Simulation summary

According to DFT-PBEsol, monoclinic SnGe3STeSe2 in Pm, monoclinic has an average distance from Te to its 6 nearest neighbors of 2.930 Å and an average distance from Se to its 6 nearest neighbors of 2.869 Å.
According to DFT-r2SCAN, monoclinic Na2LaSbTe2S2 in P2/m, monoclinic has an average distance from Te to its 6 nearest neighbors of 3.086 Å and an average distance from S to its 6 nearest neighbors of 3.101 Å.
At the DFT-PBEsol level, CaMg2CdTeSe3 in Immm shows an average distance from Te to its 6 nearest neighbors of 2.922 Å.
According to DFT-PBEsol, monoclinic Pb4Sn4Se2TeS5 in Pm, monoclinic has an average distance from Te to its 6 nearest neighbors of 3.104 Å and an average distance from S to its 6 nearest neighbors of 2.937 Å.
At the DFT-PBEsol level, Pb4TeSe3 in C2/m shows an average distance from Te to its 6 nearest neighbors of 3.173 Å and an average distance from Se to its 6 nearest neighbors of 3.094 Å.
According to DFT-PBEsol, monoclinic Pb2Cd2Sn4Te3S5 in Cm, monoclinic has an average distance from Te to its 6 nearest neighbors of 3.073 Å and an average distance from S to its 6 nearest neighbors of 2.978 Å.
At the DFT-r2SCAN level, monoclinic Tl4Ga4S6TeSe in Cm, monoclinic shows an average distance from Te to its 6 nearest neighbors of 3.153 Å and an average distance from Se to its 6 nearest neighbors of 3.127 Å.
At the DFT-r2SCAN level, monoclinic Ca5MgTe6 in C2/m, monoclinic shows an average distance from Te to its 6 nearest neighbors of 3.162 Å.
According to DFT-HSE06, orthorhombic Ba3CaTe2Se2 in Cmmm, orthorhombic has an average distance from Te to its 6 nearest neighbors of 3.355 Å.
At the DFT-r2SCAN level, monoclinic Sc6Bi3Te2S in C2/m, monoclinic shows an average distance from Te to its 6 nearest neighbors of 2.967 Å and an average distance from S to its 6 nearest neighbors of 2.690 Å.
According to DFT-PBEsol, Pb2SnSTeSe in Cm has an average distance from Te to its 6 nearest neighbors of 3.150 Å and an average distance from Se to its 6 nearest neighbors of 3.072 Å.
According to DFT-r2SCAN, monoclinic CaPb2SnTe4 in P2/m, monoclinic has an average distance from Te to its 6 nearest neighbors of 3.236 Å.
At the DFT-HSE06 level, monoclinic Sr6Se2TeS3 in Cm, monoclinic shows an average distance from Te to its 6 nearest neighbors of 3.224 Å and an average distance from S to its 6 nearest neighbors of 3.071 Å.
According to DFT-PBEsol, orthorhombic PbCdSn2TeSe3 in Pmmm, orthorhombic has an average distance from Te to its 6 nearest neighbors of 3.037 Å.
According to DFT-PBEsol, monoclinic Pb4Sn2S2Te3Se in Cm, monoclinic has an average distance from Te to its 6 nearest neighbors of 3.180 Å and an average distance from Se to its 6 nearest neighbors of 3.046 Å.
According to DFT-PBEsol, monoclinic Li8TeSe3O16 in P2, monoclinic has an average distance from Te to its 6 nearest neighbors of 1.954 Å and an average distance from Se to its 6 nearest neighbors of 1.843 Å.